MgTe (space group F-43m), Bi substituting for Mg, 1 in 16 by PBEsol+D3(BJ) (remark: doubtful) -> net spin moment of the cell 0.249 μB, largest spin moment on one atom 0.065 μB